DFT results

amorphous InGaZnO4 (cooled at 270 K/ps), O atom (bonded to 3 In; 3.28 Å from the defect) at an O vacancy holding one H (charge +1; as H on metal; the missing O was bonded to 2 In and 1 Ga; nearest metals Ga at 1.9 Å, In at 2.1 Å, In at 2.5 Å, Ga at 3.5 Å and In at 3.5 Å) by LAK on r²SCAN geometries (remark: such values missed their lab check; a learned potential made the glass) => electric quadrupole coupling constant C_Q of the O-17 nucleus 3.73 MHz